Relaxed structures from a DFT study of these cases:
- tricarbonyl(trimethylenemethane)ruthenium adsorbed on a full inhibitor layer of aniline (bound by aniline → C6H6N* + ½ H2; 4.0 per nm²) on Ru(0001), with a quarter layer of O in hcp hollows (2×2)
- the reaction Ru(tmm)(CO)3 → C7H5O3Ru* + H* (by C-H scission, on the surface's metal atoms; Ru(tmm)(CO)3 = tricarbonyl(trimethylenemethane)ruthenium) at a full inhibitor layer of aniline (bound by aniline → C6H6N* + ½ H2; 4.0 per nm²) on Ru(0001), with a quarter layer of O in hcp hollows (2×2)
- tricarbonyl(trimethylenemethane)ruthenium adsorbed on a full inhibitor layer of aniline (bound by aniline → C6H6N* + ½ H2; 4.0 per nm²), less one molecule per cell, on Ru(0001), with a quarter layer of O in hcp hollows (2×2)
- the reaction Ru(tmm)(CO)3 → Ru(tmm)(CO)2* + CO* (Ru(tmm)(CO)3 = tricarbonyl(trimethylenemethane)ruthenium) at a full inhibitor layer of aniline (bound by aniline → C6H6N* + ½ H2; 4.0 per nm²), less one molecule per cell, on Ru(0001), with a quarter layer of O in hcp hollows (2×2)

They can include metastable forms and reference structures, such as a clean host or a free molecule. Learned potentials proposed many of the starting structures, and made any amorphous part.

A slab (C43H42N6O10Ru113), relaxed in r2SCAN+rVV10 with the first 56 atoms held:
214
Lattice="14.2712 0 0 -7.1356 12.3592 0 0 0 27.5" pbc="T T F"
Ru 4.077 0.589 6
Ru 11.213 0.589 6
Ru -0.51 1.471 6
Ru 6.626 1.471 6
Ru 2.039 2.354 6
Ru 9.174 2.354 6
Ru 4.587 3.237 6
Ru 11.723 3.237 6
Ru 0 4.12 6
Ru 7.136 4.12 6
Ru 2.548 5.003 6
Ru 9.684 5.003 6
Ru -2.039 5.885 6
Ru 5.097 5.885 6
Ru 0.51 6.768 6
Ru 7.645 6.768 6
Ru -4.078 7.651 6
Ru 3.058 7.651 6
Ru -1.529 8.534 6
Ru 5.607 8.534 6
Ru 1.019 9.417 6
Ru 8.155 9.417 6
Ru -3.568 10.299 6
Ru 3.568 10.299 6
Ru -1.019 11.182 6
Ru 6.116 11.182 6
Ru -5.606 12.065 6
Ru 1.529 12.065 6
Ru 5.606 0.294 8.126
Ru 12.742 0.294 8.126
Ru 1.019 1.177 8.126
Ru 8.155 1.177 8.126
Ru 3.568 2.06 8.126
Ru 10.703 2.06 8.126
Ru -1.019 2.943 8.126
Ru 6.116 2.943 8.126
Ru 1.529 3.826 8.126
Ru 8.665 3.826 8.126
Ru 4.078 4.708 8.126
Ru 11.213 4.708 8.126
Ru -0.51 5.591 8.126
Ru 6.626 5.591 8.126
Ru 2.039 6.474 8.126
Ru 9.174 6.474 8.126
Ru -2.549 7.357 8.126
Ru 4.587 7.357 8.126
Ru 0 8.239 8.126
Ru 7.136 8.239 8.126
Ru -4.587 9.122 8.126
Ru 2.548 9.122 8.126
Ru -2.039 10.005 8.126
Ru 5.097 10.005 8.126
Ru 0.51 10.888 8.126
Ru 7.645 10.888 8.126
Ru -4.077 11.771 8.126
Ru 3.058 11.771 8.126
Ru 4.09 0.584 10.224
Ru 11.196 0.609 10.248
Ru -0.512 1.511 10.244
Ru 9.174 2.346 10.224
Ru 0.01 4.116 10.236
Ru -2.045 5.904 10.247
Ru 5.097 5.884 10.219
Ru 0.505 6.788 10.245
Ru -4.077 7.641 10.227
Ru 1.029 9.402 10.241
Ru 3.577 10.263 10.246
Ru 6.127 11.174 10.233
Ru 6.636 1.441 10.267
Ru 2.064 2.38 10.282
Ru 4.571 3.224 10.26
Ru 11.727 3.196 10.274
Ru 7.149 4.144 10.261
Ru 2.542 4.979 10.264
Ru 9.653 4.999 10.267
Ru 7.647 6.738 10.264
Ru 3.071 7.668 10.27
Ru -1.523 8.5 10.273
Ru 5.582 8.548 10.275
Ru 8.173 9.443 10.27
Ru -3.586 10.279 10.252
Ru -1.001 11.204 10.261
Ru -5.61 12.04 10.255
Ru 1.512 12.072 10.262
Ru 12.755 0.304 12.247
Ru -0.51 5.582 12.245
Ru 1.023 1.159 12.299
Ru 6.132 2.942 12.266
Ru 8.607 3.906 12.346
Ru 4.086 4.707 12.288
Ru 11.208 4.71 12.298
Ru 9.107 6.404 12.336
Ru 2.052 6.486 12.331
Ru 4.574 7.388 12.341
Ru 7.128 8.225 12.306
Ru -2.02 10.028 12.292
Ru -4.062 11.77 12.269
Ru 3.057 11.753 12.315
Ru 5.724 0.283 12.366
Ru 8.11 1.103 12.36
Ru 10.796 2.023 12.432
Ru 3.574 2.144 12.42
Ru -1.094 2.879 12.414
Ru 6.718 5.565 12.366
Ru -2.458 7.33 12.4
Ru -0.077 8.151 12.384
Ru 2.619 9.111 12.427
Ru -4.616 9.207 12.378
Ru 5.055 9.983 12.434
Ru 7.763 10.872 12.431
Ru 0.479 10.969 12.351
Ru 1.647 3.793 12.455
O 4.135 0.535 13.539
O 9.111 2.365 13.5
O -4.117 7.599 13.494
O 0.962 9.402 13.532
O -0.002 4.187 13.559
O 5.108 5.87 13.557
O 6.154 11.274 13.552
N 3.552 10.391 13.723
H 10.381 4.481 14.029
H -2.815 9.8 14.023
H 0.363 1.697 14.081
N 12.036 2.325 14.142
N 2.705 3.028 14.148
N -1.255 7.588 14.122
H 6.518 8.646 14.056
N -5.452 10.138 14.124
H 12.342 1.469 14.601
H 3.33 3.685 14.61
H 0.856 5.966 14.572
N 1.679 6.565 14.563
H -1.061 6.697 14.576
H 1.372 7.538 14.622
H -4.868 10.835 14.585
C 1.111 1.319 14.823
C 11.208 4.516 14.794
C 7.34 8.321 14.766
C -2.022 9.786 14.818
C 2.252 2.088 15.079
C 11.925 3.348 15.088
C -1.372 8.578 15.099
C 8.388 9.203 15.067
C 3.511 10.539 15.112
H 1.428 11.065 15.154
H 6.174 6.65 15.406
H 5.579 10.048 15.417
H 10.531 6.43 15.481
H 3.753 7.944 15.508
H -2.586 11.728 15.516
H 6.939 12.12 15.505
C 0.696 0.337 15.724
H 5.964 3.836 15.697
C -3.147 5.554 15.722
C 2.461 6.248 15.72
C 6.999 7.304 15.655
H 5.817 1.368 15.756
C -2.063 10.81 15.761
C 2.315 10.902 15.752
C 7.661 2.494 15.926
C 4.656 10.33 15.898
C 6.991 3.747 16.04
H 7.584 4.652 15.995
H 7.311 0.368 16.127
C 6.841 1.342 16.112
C 3.49 7.089 16.12
H 1.283 4.51 16.177
C 2.974 1.847 16.254
C -1.698 3.249 16.325
C -5.205 9.06 16.284
C -0.779 8.412 16.358
H 3.863 2.435 16.457
C 8.946 2.432 16.543
H 9.567 3.318 16.535
C 2.106 5.145 16.493
H -4.381 9.726 16.514
H 9.464 1.479 16.57
H -1.127 2.355 16.557
H -0.27 7.482 16.592
C 1.421 0.106 16.883
C -2.499 5.446 16.945
C 7.685 7.164 16.853
C -1.467 10.637 17.003
C 2.56 0.869 17.144
C 2.276 11.034 17.131
C -1.779 4.288 17.241
C 8.71 8.053 17.168
C 4.151 6.835 17.314
C -0.837 9.429 17.298
C 4.605 10.489 17.276
H 7.407 6.382 17.548
H 4.935 7.51 17.635
H 1.339 11.296 17.606
H -6.038 11.705 17.584
C 2.789 4.887 17.675
H -2.571 6.248 17.67
H -1.499 11.435 17.736
H 5.506 10.325 17.858
C 3.416 10.84 17.905
Ru 7.237 2.575 17.971
H 3.13 0.701 18.05
C 3.81 5.733 18.091
H 9.245 7.952 18.106
H -1.277 4.192 18.197
H 2.51 4.03 18.275
H -0.369 9.283 18.265
C 5.485 2.644 18.734
C 8 4.011 18.971
H 4.33 5.541 19.022
H 3.372 10.96 18.98
C 7.823 1.176 19.124
O 4.465 2.637 19.26
O 8.492 4.881 19.532
O 8.187 0.341 19.82

A slab (C43H42N6O10Ru113), relaxed in r2SCAN+rVV10 with the first 56 atoms held:
214
Lattice="14.2712 0 0 -7.1356 12.3592 0 0 0 27.5" pbc="T T F"
Ru 4.077 0.589 6
Ru 11.213 0.589 6
Ru -0.51 1.471 6
Ru 6.626 1.471 6
Ru 2.039 2.354 6
Ru 9.174 2.354 6
Ru 4.587 3.237 6
Ru 11.723 3.237 6
Ru 0 4.12 6
Ru 7.136 4.12 6
Ru 2.548 5.003 6
Ru 9.684 5.003 6
Ru -2.039 5.885 6
Ru 5.097 5.885 6
Ru 0.51 6.768 6
Ru 7.645 6.768 6
Ru -4.078 7.651 6
Ru 3.058 7.651 6
Ru -1.529 8.534 6
Ru 5.607 8.534 6
Ru 1.019 9.417 6
Ru 8.155 9.417 6
Ru -3.568 10.299 6
Ru 3.568 10.299 6
Ru -1.019 11.182 6
Ru 6.116 11.182 6
Ru -5.606 12.065 6
Ru 1.529 12.065 6
Ru 5.606 0.294 8.126
Ru 12.742 0.294 8.126
Ru 1.019 1.177 8.126
Ru 8.155 1.177 8.126
Ru 3.568 2.06 8.126
Ru 10.703 2.06 8.126
Ru -1.019 2.943 8.126
Ru 6.116 2.943 8.126
Ru 1.529 3.826 8.126
Ru 8.665 3.826 8.126
Ru 4.078 4.708 8.126
Ru 11.213 4.708 8.126
Ru -0.51 5.591 8.126
Ru 6.626 5.591 8.126
Ru 2.039 6.474 8.126
Ru 9.174 6.474 8.126
Ru -2.549 7.357 8.126
Ru 4.587 7.357 8.126
Ru 0 8.239 8.126
Ru 7.136 8.239 8.126
Ru -4.587 9.122 8.126
Ru 2.548 9.122 8.126
Ru -2.039 10.005 8.126
Ru 5.097 10.005 8.126
Ru 0.51 10.888 8.126
Ru 7.645 10.888 8.126
Ru -4.077 11.771 8.126
Ru 3.058 11.771 8.126
Ru 4.094 0.586 10.232
Ru 6.656 1.449 10.247
Ru -0.512 1.509 10.241
Ru 9.18 2.358 10.21
Ru 0.009 4.118 10.237
Ru -2.037 5.904 10.245
Ru 5.096 5.886 10.24
Ru 7.635 6.749 10.246
Ru 0.505 6.779 10.238
Ru -4.082 7.641 10.234
Ru -3.592 10.275 10.247
Ru 3.576 10.275 10.246
Ru -0.996 11.193 10.247
Ru 6.126 11.182 10.23
Ru 11.184 0.611 10.258
Ru 2.066 2.38 10.28
Ru 4.566 3.227 10.258
Ru 11.731 3.192 10.272
Ru 7.166 4.144 10.269
Ru 2.54 4.977 10.262
Ru 9.655 4.981 10.255
Ru 3.072 7.666 10.256
Ru -1.529 8.495 10.262
Ru 5.583 8.555 10.268
Ru 1.02 9.405 10.254
Ru 8.169 9.45 10.267
Ru -5.607 12.042 10.252
Ru 1.518 12.08 10.279
Ru 12.745 0.311 12.245
Ru 5.648 0.289 12.298
Ru 1.018 1.159 12.294
Ru 6.125 2.936 12.272
Ru 4.061 4.707 12.282
Ru 11.22 4.709 12.288
Ru -0.502 5.578 12.253
Ru 2.055 6.492 12.326
Ru 9.156 6.469 12.277
Ru 4.561 7.409 12.327
Ru 7.119 8.244 12.298
Ru -2.043 10.013 12.282
Ru 3.072 11.736 12.35
Ru -4.07 11.768 12.266
Ru 8.113 1.12 12.447
Ru 3.563 2.146 12.42
Ru -1.09 2.871 12.403
Ru 8.602 3.954 12.427
Ru 6.682 5.592 12.377
Ru -2.46 7.324 12.4
Ru -0.087 8.125 12.357
Ru 2.636 9.115 12.383
Ru -4.631 9.215 12.389
Ru 5.044 9.98 12.428
Ru 0.449 10.941 12.388
Ru 7.756 10.878 12.428
Ru 10.797 2.033 12.459
Ru 1.64 3.797 12.46
O 4.113 0.54 13.546
O -0.011 4.166 13.544
O -4.106 7.618 13.514
O 0.981 9.321 13.467
O 6.15 11.287 13.541
O 9.189 2.456 13.607
O 5.025 5.908 13.552
N 3.556 10.309 13.769
H 10.511 4.514 14.048
H -2.858 9.746 13.978
H 0.356 1.702 14.09
N -1.239 7.571 14.116
H 6.497 8.661 14.074
N -5.469 10.126 14.132
N 12.08 2.328 14.155
N 2.701 3.013 14.151
C 7.754 0.387 14.299
H 5.864 3.249 14.341
C 8.019 4.91 14.318
H 7.201 5.676 14.284
O 0.181 11.608 14.453
H 12.382 1.467 14.605
H 3.322 3.669 14.621
H -1.072 6.673 14.57
N 1.901 6.861 14.591
H 0.892 6.97 14.622
H 2.273 7.809 14.627
H -4.874 10.818 14.584
H 8.852 5.529 14.663
C 1.095 1.316 14.831
C 11.329 4.539 14.814
C 7.279 8.361 14.829
C -2.094 9.743 14.803
C 2.254 2.059 15.073
C 11.999 3.345 15.108
C -1.414 8.556 15.094
C 8.36 9.21 15.091
C 3.585 10.192 15.17
C 6.458 3.148 15.268
H 5.72 10.248 15.298
C 7.563 4.038 15.44
H 1.445 10.136 15.439
Ru 8.258 1.856 15.529
H -3.519 6.492 15.493
H -2.741 11.663 15.498
H 6.893 12.151 15.53
H 6.012 6.803 15.563
C 0.669 0.341 15.735
H 0.702 4.766 15.727
C -2.975 5.585 15.736
C 2.346 6.15 15.745
C 6.878 7.418 15.773
C -2.222 10.746 15.759
C 2.404 10.098 15.929
C 4.807 10.151 15.858
H 4.043 7.431 16.016
C 9.904 1.11 16.12
H 5.801 2.974 16.114
C 2.994 1.783 16.229
C 1.588 5.102 16.257
C -5.232 9.077 16.31
H 3.9 2.345 16.42
C -1.645 3.216 16.353
C 3.496 6.576 16.4
C -0.877 8.389 16.376
H -4.38 9.714 16.514
O 10.869 0.693 16.576
H -1.123 2.296 16.592
C 8.302 3.991 16.622
H -0.335 7.479 16.617
H 9.208 4.576 16.709
C 1.404 0.087 16.883
C 7.417 1.219 17.016
C -2.349 5.445 16.967
C 7.563 7.285 16.971
C -1.713 10.558 17.035
C 2.571 0.813 17.122
C 8.643 8.124 17.235
C 4.855 10.01 17.236
C -1.697 4.251 17.273
C -1.053 9.371 17.34
C 2.467 9.963 17.309
C 1.987 4.488 17.437
H 7.842 3.678 17.551
C 3.897 5.943 17.568
H -6.065 11.693 17.586
H -2.389 6.252 17.688
H 7.255 6.54 17.694
H 5.824 9.97 17.725
H 1.394 3.673 17.835
H -1.828 11.326 17.787
H 1.54 9.896 17.865
H 3.158 0.622 18.014
O 6.876 0.879 17.976
C 3.685 9.914 17.977
C 3.143 4.898 18.093
H 4.784 6.293 18.083
H -1.217 4.13 18.237
H 9.187 8.034 18.169
H -0.661 9.21 18.338
H 3.449 4.412 19.012
H 3.718 9.804 19.054

A slab (C43H42N6O10Ru113), relaxed in r2SCAN+rVV10 with the first 56 atoms held:
214
Lattice="14.2712 0 0 -7.1356 12.3592 0 0 0 27.5" pbc="T T F"
Ru 4.077 0.589 6
Ru 11.213 0.589 6
Ru -0.51 1.471 6
Ru 6.626 1.471 6
Ru 2.039 2.354 6
Ru 9.174 2.354 6
Ru 4.587 3.237 6
Ru 11.723 3.237 6
Ru 0 4.12 6
Ru 7.136 4.12 6
Ru 2.548 5.003 6
Ru 9.684 5.003 6
Ru -2.039 5.885 6
Ru 5.097 5.885 6
Ru 0.51 6.768 6
Ru 7.645 6.768 6
Ru -4.078 7.651 6
Ru 3.058 7.651 6
Ru -1.529 8.534 6
Ru 5.607 8.534 6
Ru 1.019 9.417 6
Ru 8.155 9.417 6
Ru -3.568 10.299 6
Ru 3.568 10.299 6
Ru -1.019 11.182 6
Ru 6.116 11.182 6
Ru -5.606 12.065 6
Ru 1.529 12.065 6
Ru 5.606 0.294 8.126
Ru 12.742 0.294 8.126
Ru 1.019 1.177 8.126
Ru 8.155 1.177 8.126
Ru 3.568 2.06 8.126
Ru 10.703 2.06 8.126
Ru -1.019 2.943 8.126
Ru 6.116 2.943 8.126
Ru 1.529 3.826 8.126
Ru 8.665 3.826 8.126
Ru 4.078 4.708 8.126
Ru 11.213 4.708 8.126
Ru -0.51 5.591 8.126
Ru 6.626 5.591 8.126
Ru 2.039 6.474 8.126
Ru 9.174 6.474 8.126
Ru -2.549 7.357 8.126
Ru 4.587 7.357 8.126
Ru 0 8.239 8.126
Ru 7.136 8.239 8.126
Ru -4.587 9.122 8.126
Ru 2.548 9.122 8.126
Ru -2.039 10.005 8.126
Ru 5.097 10.005 8.126
Ru 0.51 10.888 8.126
Ru 7.645 10.888 8.126
Ru -4.077 11.771 8.126
Ru 3.058 11.771 8.126
Ru 4.085 0.587 10.209
Ru 6.634 1.446 10.245
Ru -0.515 1.511 10.247
Ru 9.192 2.362 10.192
Ru 0.008 4.12 10.241
Ru 5.097 5.885 10.243
Ru 7.639 6.746 10.249
Ru 0.504 6.781 10.247
Ru -4.08 7.637 10.239
Ru 1.029 9.396 10.207
Ru -3.591 10.28 10.242
Ru 3.574 10.271 10.244
Ru -1 11.203 10.245
Ru 6.126 11.182 10.234
Ru 1.52 12.062 10.248
Ru 11.19 0.621 10.259
Ru 2.067 2.381 10.281
Ru 4.565 3.224 10.256
Ru 11.722 3.191 10.28
Ru 7.174 4.143 10.27
Ru 2.539 4.979 10.265
Ru 9.652 4.973 10.267
Ru -2.037 5.905 10.25
Ru 3.071 7.671 10.266
Ru -1.522 8.498 10.262
Ru 5.585 8.553 10.27
Ru 8.17 9.45 10.269
Ru -5.611 12.043 10.254
Ru 12.741 0.317 12.256
Ru 1.017 1.16 12.296
Ru 8.134 1.153 12.345
Ru 6.12 2.944 12.264
Ru 4.062 4.704 12.284
Ru 11.219 4.712 12.304
Ru -0.505 5.587 12.26
Ru 2.054 6.497 12.335
Ru 9.152 6.458 12.286
Ru 4.562 7.412 12.332
Ru 7.123 8.242 12.298
Ru -2.029 10.019 12.282
Ru 3.074 11.744 12.335
Ru -4.051 11.781 12.261
Ru 5.691 0.29 12.371
Ru 3.574 2.139 12.428
Ru -1.099 2.874 12.404
Ru 6.689 5.586 12.375
Ru -2.447 7.335 12.4
Ru -0.068 8.164 12.376
Ru 2.607 9.132 12.403
Ru -4.622 9.219 12.384
Ru 5.042 9.975 12.426
Ru 0.472 10.949 12.378
Ru 7.762 10.878 12.428
Ru 10.762 2.022 12.52
Ru 1.644 3.795 12.46
Ru 8.595 3.902 12.48
O -0.006 4.166 13.539
O 5.036 5.907 13.548
O -4.099 7.62 13.503
O 0.975 9.364 13.543
O 6.148 11.279 13.536
O 4.096 0.537 13.568
O 9.088 2.32 13.717
C 7.32 0.009 13.781
N 3.556 10.342 13.75
H 10.503 4.515 14.046
H -2.818 9.811 13.987
H 0.346 1.712 14.085
N -1.238 7.6 14.119
H 6.526 8.659 14.093
N -5.451 10.134 14.13
N 12.081 2.35 14.166
N 2.696 3.007 14.154
C 8.031 4.872 14.341
H 7.187 5.606 14.305
H 5.879 3.178 14.51
H 12.39 1.496 14.625
H 3.317 3.662 14.626
H -1.083 6.703 14.58
H 0.843 6.813 14.623
N 1.857 6.837 14.599
H 2.103 7.825 14.644
H -4.854 10.828 14.576
H 8.852 5.515 14.669
C 1.082 1.316 14.825
C 11.347 4.573 14.789
C 7.311 8.364 14.843
C -2.025 9.803 14.79
O 7.398 0.092 15.012
C 2.245 2.051 15.071
C 12.022 3.386 15.1
C -1.382 8.595 15.092
C 8.397 9.212 15.09
C 3.56 10.278 15.153
H 5.689 10.134 15.303
C 6.48 3.195 15.43
H 1.423 10.467 15.389
C 7.614 4.019 15.491
H -3.514 6.53 15.453
H -2.597 11.752 15.465
H 6.87 12.155 15.517
H 6.053 6.805 15.592
C 0.65 0.338 15.723
C -2.957 5.631 15.701
C 2.376 6.166 15.744
C -2.103 10.824 15.732
Ru 8.328 1.888 15.759
H 0.788 4.721 15.796
C 6.927 7.415 15.788
H 4.032 7.513 15.94
C 4.767 10.143 15.855
C 2.367 10.34 15.895
C 2.988 1.76 16.222
C 9.992 1.178 16.278
H 5.908 2.982 16.326
C -1.594 3.284 16.334
C 1.678 5.094 16.293
C -5.168 9.068 16.292
H 3.902 2.31 16.409
C 3.528 6.647 16.355
C -0.841 8.427 16.37
H -4.31 9.703 16.483
H -1.059 2.373 16.578
C 8.478 3.903 16.622
H 9.412 4.447 16.596
H -0.326 7.503 16.619
O 11.002 0.818 16.686
C 1.385 0.071 16.868
C -2.316 5.513 16.926
C 7.64 7.27 16.969
C -1.577 10.639 17.003
C 2.56 0.786 17.108
C -1.642 4.333 17.237
C 8.728 8.105 17.216
C 4.788 10.045 17.238
C -0.965 9.43 17.321
C 2.404 10.246 17.279
C 7.655 1.418 17.383
C 2.136 4.513 17.468
C 3.989 6.046 17.518
H 8.041 3.829 17.613
H -2.359 6.328 17.638
H -6.088 11.674 17.566
H 7.347 6.521 17.694
H 5.742 9.928 17.741
H -1.642 11.43 17.74
H 1.472 10.306 17.826
H 1.586 3.685 17.899
H 3.149 0.579 17.995
H 4.878 6.437 17.999
C 3.604 10.091 17.963
C 3.295 4.979 18.081
H 9.293 8.005 18.136
H -1.142 4.232 18.194
H -0.564 9.269 18.315
O 7.221 1.132 18.411
H 3.647 4.523 18.999
H 3.615 10.016 19.044

A slab (C43H42N6O10Ru113), relaxed in r2SCAN+rVV10 with the first 56 atoms held:
214
Lattice="14.2712 0 0 -7.1356 12.3592 0 0 0 27.5" pbc="T T F"
Ru 4.077 0.589 6
Ru 11.213 0.589 6
Ru -0.51 1.471 6
Ru 6.626 1.471 6
Ru 2.039 2.354 6
Ru 9.174 2.354 6
Ru 4.587 3.237 6
Ru 11.723 3.237 6
Ru 0 4.12 6
Ru 7.136 4.12 6
Ru 2.548 5.003 6
Ru 9.684 5.003 6
Ru -2.039 5.885 6
Ru 5.097 5.885 6
Ru 0.51 6.768 6
Ru 7.645 6.768 6
Ru -4.078 7.651 6
Ru 3.058 7.651 6
Ru -1.529 8.534 6
Ru 5.607 8.534 6
Ru 1.019 9.417 6
Ru 8.155 9.417 6
Ru -3.568 10.299 6
Ru 3.568 10.299 6
Ru -1.019 11.182 6
Ru 6.116 11.182 6
Ru -5.606 12.065 6
Ru 1.529 12.065 6
Ru 5.606 0.294 8.126
Ru 12.742 0.294 8.126
Ru 1.019 1.177 8.126
Ru 8.155 1.177 8.126
Ru 3.568 2.06 8.126
Ru 10.703 2.06 8.126
Ru -1.019 2.943 8.126
Ru 6.116 2.943 8.126
Ru 1.529 3.826 8.126
Ru 8.665 3.826 8.126
Ru 4.078 4.708 8.126
Ru 11.213 4.708 8.126
Ru -0.51 5.591 8.126
Ru 6.626 5.591 8.126
Ru 2.039 6.474 8.126
Ru 9.174 6.474 8.126
Ru -2.549 7.357 8.126
Ru 4.587 7.357 8.126
Ru 0 8.239 8.126
Ru 7.136 8.239 8.126
Ru -4.587 9.122 8.126
Ru 2.548 9.122 8.126
Ru -2.039 10.005 8.126
Ru 5.097 10.005 8.126
Ru 0.51 10.888 8.126
Ru 7.645 10.888 8.126
Ru -4.077 11.771 8.126
Ru 3.058 11.771 8.126
Ru 4.085 0.586 10.205
Ru 6.635 1.447 10.246
Ru -0.516 1.512 10.246
Ru 9.192 2.362 10.192
Ru 0.009 4.118 10.237
Ru -2.041 5.907 10.246
Ru 5.097 5.886 10.243
Ru 7.64 6.747 10.249
Ru 0.505 6.785 10.245
Ru -4.08 7.638 10.238
Ru 1.033 9.399 10.21
Ru -3.591 10.281 10.241
Ru 3.572 10.268 10.248
Ru -0.996 11.201 10.248
Ru 6.125 11.182 10.236
Ru 1.52 12.06 10.248
Ru 11.19 0.622 10.26
Ru 2.066 2.381 10.278
Ru 4.566 3.223 10.254
Ru 11.722 3.192 10.28
Ru 7.174 4.144 10.269
Ru 2.54 4.979 10.261
Ru 9.652 4.973 10.267
Ru 3.072 7.673 10.269
Ru -1.52 8.498 10.262
Ru 5.583 8.552 10.271
Ru 8.17 9.45 10.269
Ru -5.612 12.044 10.252
Ru -0.51 5.589 12.247
Ru 12.742 0.322 12.257
Ru 1.017 1.16 12.293
Ru 8.142 1.15 12.343
Ru 6.12 2.946 12.264
Ru 4.064 4.701 12.281
Ru 11.219 4.714 12.302
Ru 2.053 6.486 12.329
Ru 9.154 6.46 12.285
Ru 4.56 7.411 12.337
Ru 7.122 8.245 12.3
Ru -2.029 10.022 12.282
Ru 3.072 11.746 12.337
Ru -4.048 11.783 12.258
Ru 5.692 0.291 12.374
Ru 3.575 2.136 12.426
Ru -1.094 2.88 12.406
Ru 6.69 5.587 12.372
Ru -2.445 7.338 12.401
Ru -0.065 8.168 12.381
Ru 2.606 9.123 12.428
Ru -4.62 9.221 12.381
Ru 5.044 9.977 12.428
Ru 0.479 10.949 12.389
Ru 7.764 10.881 12.424
Ru 10.765 2.025 12.523
Ru 1.646 3.792 12.453
Ru 8.594 3.905 12.479
O 0.005 4.183 13.547
O 5.037 5.9 13.545
O -4.098 7.623 13.503
O 6.153 11.284 13.533
O 4.091 0.537 13.57
O 0.982 9.352 13.568
O 9.086 2.323 13.715
C 7.284 0.032 13.783
N 3.562 10.358 13.751
H -2.83 9.823 13.993
H 0.352 1.699 14.085
N 2.699 3.008 14.15
H 10.507 4.518 14.062
N -1.236 7.627 14.111
H 6.518 8.697 14.078
N -5.446 10.144 14.125
N 12.087 2.36 14.165
C 8.032 4.885 14.339
H 7.192 5.622 14.304
H 5.871 3.202 14.519
H 12.397 1.508 14.627
H 3.326 3.66 14.617
H 0.835 6.043 14.568
N 1.701 6.575 14.59
H -1.036 6.744 14.575
H -4.848 10.837 14.573
H 8.856 5.527 14.664
H 1.47 7.569 14.65
C 1.089 1.314 14.829
C 11.355 4.582 14.796
C 7.303 8.384 14.823
C -2.037 9.82 14.794
O 7.364 0.123 15.014
C 2.246 2.06 15.074
C 12.047 3.404 15.094
C -1.374 8.621 15.084
C 8.395 9.222 15.08
C 3.564 10.349 15.154
H 5.692 10.169 15.321
C 6.476 3.219 15.436
H 1.43 10.556 15.37
C 7.615 4.036 15.492
H -3.502 6.539 15.463
H -2.624 11.761 15.48
H 6.889 12.145 15.524
H 6.02 6.842 15.561
C 0.663 0.338 15.731
C -2.931 5.647 15.699
H 3.791 7.826 15.682
C -2.115 10.839 15.738
Ru 8.325 1.908 15.756
C 2.427 6.173 15.755
C 6.904 7.436 15.761
C 4.767 10.225 15.866
C 2.37 10.449 15.886
H 1.171 4.462 16.082
C 2.983 1.788 16.233
C 3.477 6.947 16.232
C 9.999 1.222 16.272
H 5.911 3.004 16.337
C -1.524 3.318 16.304
C -5.177 9.066 16.285
H 3.893 2.344 16.419
C -0.804 8.461 16.351
H -0.974 2.414 16.538
C 2.003 5.049 16.46
H -4.316 9.693 16.483
C 8.484 3.92 16.62
H 9.42 4.46 16.588
H -0.269 7.546 16.586
O 11.023 0.897 16.674
C 1.395 0.086 16.882
C -2.246 5.546 16.901
C 7.61 7.278 16.945
C -1.565 10.66 17
C 2.558 0.817 17.126
C -1.545 4.377 17.197
C 8.706 8.1 17.201
C -0.926 9.462 17.304
C 4.779 10.184 17.252
C 2.398 10.412 17.273
C 7.665 1.437 17.387
C 4.089 6.602 17.429
H 8.051 3.848 17.613
H -2.272 6.366 17.608
H -6.073 11.689 17.582
C 2.631 4.705 17.651
H 7.302 6.53 17.666
H -1.63 11.449 17.739
H 4.886 7.23 17.808
H 5.729 10.079 17.765
H 1.463 10.503 17.812
H 3.144 0.623 18.018
C 3.593 10.275 17.969
H -1.007 4.29 18.135
C 3.675 5.481 18.141
H 9.266 7.989 18.123
H 2.292 3.833 18.197
H -0.5 9.307 18.289
O 7.244 1.146 18.418
H 4.152 5.224 19.079
H 3.598 10.247 19.053
